Simulation summary

Calculations on a Sb_La center in hexagonal La2O3 (charge +1, spin 1/2, about C3v symmetry, nucleus: La with 7 O at 2.34 to 2.66 Å, 3.65 Å from the atom with the most spin, mean of 3 alike) with r²SCAN on HSE06 geometries (remark: this charge is never the stable one; the isotropic part lacks core polarization) yield an A_iso(¹³⁹La) of 8.77 MHz and a ¹³⁹La dipolar hyperfine term A_dip (A∥ = A_iso + 2A_dip) of 0.91 MHz.
With LAK on r²SCAN geometries, we obtain for 4H-SiC:Te (P63mc, 1.56% of C sites, [Te] = 7.6×10²⁰ cm⁻³) (neutral dopants in a periodic supercell, hexagonal site with 4 Si neighbours, lattice fixed at the undoped host's r2SCAN values, site symmetry m, without spin-orbit coupling) (remark: not checked against measurements; another form is close in energy, and other methods may prefer it; the valence band edge is ill-defined) a calculated mean energy of the second-lowest impurity band in the gap relative to the VBM of 2.20 eV, a calculated lower band edge of the next-to-lowest impurity band in the gap, above EV of 1.88 eV, a calculated top of the second-lowest impurity-state band lying in the gap relative to the valence band maximum of 2.34 eV, a filling of the second-lowest impurity band in the gap of 100 %, a fraction of the second-lowest impurity band in the gap localized on Te of 6 % and a projection onto Te's neighbours of the second-lowest in-gap impurity band of 24 %.
With rev-vdW-DF2, we obtain for AlH2(CH2CHCH2) adsorbed on the Al-terminated Ni2Al3(10-11) surface (remark: this method missed its lab check on binding energies) a G_ads (harmonic), 10 Pa, 200 °C of -1.19 eV, a G_ads (harmonic), 10 Pa, 300 °C of -0.88 eV and a G_ads (harmonic), 10 Pa, 400 °C of -0.57 eV.
With r²SCAN ΔSCF on r²SCAN+rVV10 geometries, we obtain for a C atom (bonded to H, O and C, and to O of the surface) of intact adsorbed MeCHO on (-111)-oriented monoclinic ZrO2 after surface hydroxylation (4.5 × 10¹⁴ OH/cm² in bridging sites) (at a coverage of 0.75/nm²) (remark: not checked against measurements; a bond of the surface opens) a core-level C 1s binding-energy shift (relative to C bonded to H, O and C in gaseous MeCHO) of -1.56 eV, an initial-state part of the C 1s shift (relative to C bonded to H, O and C in gaseous MeCHO) of 0.36 eV and a final-state (screening) part of the C 1s shift (relative to C bonded to H, O and C in gaseous MeCHO) of -1.92 eV.
With r²SCAN with HSE06 band edges, we obtain for a Cu_Ga center in AlGa3P4 (space group P-43m, cubic) (atomically ordered alloy, growth limit most favourable to defect formation, copper and gallium chemical potentials of -0.08 and -0.84 eV, respectively, measured from the elements) (remark: the defect may not keep this charge in a larger cell; not checked against measurements) a defect formation energy of the +1 charge state for EF at the valence band edge of 2.01 eV.
Calculations on diffusion of the interstitial H along the Σ13 (510)[001] symmetric tilt grain boundary in rock-salt TiN with r2SCAN (remark: not checked against measurements; a path might leave an antisite behind) yield a minimum migration barrier over directions, relative to the bulk value of 0.59 eV.
Calculations on boron in-diffusion at the ferromagnetic nickel(100) surface (1.8 B atoms per nm², from the lowest-energy adsorption site to the lowest-energy subsurface site at depth ≤ 2.15 Å) with BEEF-vdW on rescaled rev-vdW-DF2 geometries (remark: not checked against measurements) yield an overall energy barrier without zero-point correction of 0.80 eV.
Calculations on a Ga atom (neighbours O at 1.92, 2.00, 2.02 and 2.04 Å; H at 1.60 Å; nearest metal Ga at 2.91 Å; 1.6 Å from the defect) at an O vacancy holding one H (charge +1; as H on metal; the missing O was bonded to 1 In and 2 Ga; nearest metals Ga at 2.1 Å, In at 2.5 Å, Ga at 2.6 Å, Ga at 3.2 Å and Ga at 3.4 Å) in amorphous 1:4:1 indium-gallium-zinc oxide with r2SCAN (remark: not checked against measurements; a learned potential made the glass; without the cell's charged background, about 0.2 eV higher per unit of positive charge; with the core hole its sign may differ) yield a Ga 1s XPS binding energy shift (initial-state approximation) referenced to the mean of all Ga sites in the defect-free film of 0.11 eV and an initial-state Ga 1s core-level binding energy shift relative to the same atom in the defect-free structure of 0.15 eV.
Calculations on the gas-phase oxidative addition Ir(acac) + CH4 → IrH(acac)(CH3) (acac: acetylacetonate) with transition-state theory with Eckart tunneling on CCSD(T)//ωB97X-D3(BJ) (remark: the same calculation in ωB97M-V missed its lab check on rates; in ωB97M-V at 300 °C it's limited by collisions, so only an upper bound; overstated, as the saddle lies below the reactants; may be far slower at low pressure; its basis overbinds saddles with such heavy atoms, so the barrier is probably too low) yield a log10 of the high-pressure-limit rate constant (cm³ molecule⁻¹ s⁻¹) at 100 °C of -9.2, a log10 of the high-pressure-limit rate constant (cm³ molecule⁻¹ s⁻¹) at 200 °C of -9.2, a log10 of the high-pressure-limit rate constant (cm³ molecule⁻¹ s⁻¹) at 300 °C of -9.2 and a log10 of the high-pressure-limit rate constant (cm³ molecule⁻¹ s⁻¹) at 400 °C of -9.1.
Calculations on a surface O atom (bonded to 2 Ti; 1.5 Å below the adsorbate-free surface's top heavy atom) beside intact adsorbed TiCl4 on anatase TiO2(001) hydroxylated to 4.7 terminal OH groups/nm² (at a coverage of 0.78/nm²) with HSE06 ΔSCF on r²SCAN+rVV10 geometries (remark: its lab check passed, but had no case like this; the real surface's full reconstruction is left out; a bond of the surface opens) yield an O 1s binding energy (referenced to the vacuum level of the adsorbate-free surface, calibrated to one measured line) of 535.42 eV and an oxygen 1s core-electron binding energy shift (ΔCEBE) from the same level in the substrate of -0.34 eV.
Calculations on one Ar atom in a-GeO2 (at one cell's bottleneck, in a ring of 11 Ge and 11 O atoms, centred 1.79 Å from the nearest atom of the undisturbed glass, closest contact Ar to O 2.65 Å, at the transition state) with r²SCAN+rVV10 (remark: a learned potential made the glass) yield a Bader atomic charge Q(Ar) of 0.00 e, a largest atomic displacement u_max (glass atoms only) of 1.33 Å and a strain energy stored in the glass of 1.05 eV.
Calculations on a Ti_B center in cubic AsB (space group F-43m, cubic) (defect charge -1, 2S = 2, off-center Ti (vacancy-interstitial-like geometry), phonon-carrier scattering not included) with HSE06 (partly with r²SCAN force constants) + T-matrix and Boltzmann transport (remark: the same calculation in r2SCAN missed its lab check on dopants that give free carriers; leaves out scattering by the defect's spin or reorientation; from a small supercell, whose images affect the defect strongly) yield a defect density threshold for 10% suppression of κph at room temperature of 1.8e+17 per cm³ and a defect density threshold for 50% suppression of κph at room temperature of 1.8e+18 per cm³.
Calculations on substitutional Zn on the Ta site in amorphous Cu50Ta50 (mean value over the sites sampled) with PBEsol on r²SCAN geometries (remark: not checked against measurements; a learned potential made the glass; only 2 sites gave a value; sites were chosen for an easy hop of the host's atom) yield an energy gained on bringing a Ta vacancy from far away to a neighbouring site of -0.04 eV and a barrier to jump into a neighbouring Ta vacancy of 0.20 eV.
Calculations on a shorted capacitor of polar (Pca21) Hf0.5Zr0.5O2 (001) between W(110) electrodes (8 cation planes thick, ordered alloy, bcc W strained to fit the film, abrupt single-domain model, polarization counted from cubic fluorite, with Ti in place of the metal of the electrode's first plane at its top interface, at the top electrode) with PBEsol on r²SCAN+rVV10 geometries (remark: the same calculation in r2SCAN+rVV10 missed its lab check; a band edge is near the Fermi level in r2SCAN+rVV10, so carriers may spill into the film; electrons in the film probably pin an interface's barrier; includes any change in the interface's bonding) yield a change in electron barrier height on polarisation reversal (pointing away from the electrode minus towards it) of 0.70 eV.
Calculations on substitutional Nb at a site 4.6 Å below the W(100) surface with rev-vdW-DF2 (remark: this method missed its lab check on pure metals) yield a reaction energy ΔE for host + Nb(s) → Nb-substituted host + W(s) of -0.17 eV.
Calculations on a Ta_i center in wurtzite GaN (total magnetic moment 0 μB for q = +5 and 1 μB for q = +4) with HSE06 (remark: the same atoms are lower as another defect; an unsure charge correction; such barriers missed their lab check, and real ones can be far lower) yield a Marcus barrier for conduction-band electron capture by the +5 charge state of 1.08 eV, a classical hole-capture energy barrier from the crossing of the configuration-coordinate curves, initial charge +4 of 0.00 eV and a Marcus barrier for hole capture in charge state +4 of 0.00 eV.
Calculations on one impact of a neutral 25 eV Kr atom on clean monoclinic HfO2(-111) surface (normal incidence, aimed 0.1 Å from the highest Hf atom, on a line passing 1.69 Å from O at the top and 0.10 Å from Hf 0.9 Å below the top, slab at 0 K, depth measured below the host's highest atom, negative above it) with r²SCAN molecular dynamics (remark: the total energy wasn't well conserved; one trajectory, not a mean) yield a substrate kinetic energy Ek at 1.3 fs of 0.00 eV, a substrate kinetic energy Ek at 9.8 fs of 0.00 eV, a substrate kinetic energy Ek at 18.4 fs of 0.00 eV, a substrate kinetic energy Ek at 27 fs of 0.05 eV, a substrate kinetic energy Ek at 35.7 fs of 0.42 eV and a substrate kinetic energy Ek at 43.3 fs of 3.94 eV.
Calculations on an O atom (bonded to 3 In; 2.76 Å from the defect) at two interstitial H from a split H2 (charge 0; as one H on metal and a hydroxyl; the metals nearest to either H are In at 1.8 Å, Ga at 2.6 Å, In at 2.7 Å, In at 2.7 Å and In at 2.8 Å) in amorphous In-Ga oxide (In:Ga = 2:1) with LAK on r²SCAN geometries (remark: such values missed their lab check; a learned potential made the glass) yield a NQCC C_Q for ¹⁷O of 4.62 MHz.
With r²SCAN + T-matrix, we obtain for an As_N center in β-N4Si3 (N sublattice (6h), net defect charge +2, As off-site after relaxation, effectively an interstitial with an adjacent vacancy) (remark: not checked against measurements; the defect's scattering is probably a little low; a charged defect's resonance can depend on the cell's size; this method makes the pure crystal's conductivity far too high) a lowest phonon scattering resonance frequency (sharp or broad) from phase-shift analysis of 2.8 THz.
Calculations on the reaction Ir(CH2CHCH2)(CO)3* + O* → Ir(CH2CHCH2)(CO)2* + CO2* on Ir(211) with rev-vdW-DF2 yield an Ir–C distance in the transition state, breaking bond of 2.17 Å, a carbon-oxygen distance in the activated complex (bond being formed) of 1.87 Å, a magnitude of the imaginary frequency at the transition state in the rigid-slab approximation of 372 cm⁻¹, a q_ads(TS), net Bader charge of -1.09 e and a ZPE(TS) − ZPE(reactant state) of -0.02 eV.
With LDA on rescaled PBEsol geometries, we obtain for the [010] step on the (100) surface of Pt (space group Fm-3m, cubic) (obtained from the unreconstructed stepped (301) surface with single-layer steps and 5.9 Å terraces) (remark: such dipoles came out smaller than the few measured ones) a step-edge dipole p_step per unit cell along the step (positive if the work function drops) of 0.125 D.
With r2SCAN, we obtain for a W_Al center in luzonite AlAs4Ga3 (space group P-43m, cubic) (atomically ordered alloy) a d_min(W–As), q = +1 of 2.47 Å, a W displacement from the ideal lattice site, charge state +1 of 0.01 Å, a d_min(W–As), q = -1 of 2.43 Å and a W displacement from the ideal lattice site, charge state -1 of 0.01 Å.
With r²SCAN+rVV10, we obtain for the etch step (*Si)SiF3 + Br(g) → *Si• + SiBrF3(g) (Br• breaking the last Si-Si back bond; once the site has reacted with 2 F2) on Si(111), with one F on each top Si atom (1.15 nm² cell) (remark: an adsorbed atom starts beneath the surface; without the halogen atom's spin-orbit coupling) a zero-point contribution to the energy of the transition state above the separated reactants of -0.01 eV, a zero-point energy contribution to the adsorption energy prior to reaction of 0 eV and a zero-point energy correction to the reaction energy, from separated reactants to separated products of 0.00 eV.
With r2SCAN, we obtain for an O atom (bonded to 3 Ga; 2.86 Å from the defect) (the higher in shift of 2 such) at interstitial H (charge +1; as a hydroxyl; nearest metals Ga at 2.5 Å, Ga at 2.5 Å, Ga at 2.8 Å, Ga at 2.9 Å and Ga at 3.2 Å) in amorphous Ga2O3 (remark: not checked against measurements; a learned potential made the glass; includes a lasting rearrangement of the glass; without the cell's charged background, about 0.2 eV higher per unit of positive charge; with the core hole its sign may differ) an O 1s XPS binding energy shift (initial-state approximation) referenced to the mean of all O sites in the defect-free film of 0.41 eV and an initial-state O 1s core-level binding energy shift relative to the same atom in the defect-free structure of 0.07 eV.